Simulation summary

Q: What does DFT (r2SCAN) give for the point defect Se_O in monoclinic hafnia (O site, CN = 4 (Hf), d_avg = 2.20 Å, M = 0 μB (q = +6), 1 μB (q = +5), metastable at q = +6) (remark: it has rearranged away from the named sites; one charge is never the lowest (negative U); an unsure charge correction; one charge would lose its carrier to a band; such values missed their lab check)?
A: The relaxation energy in charge state +5, from the equilibrium geometry of charge state +6 is 3.01 eV.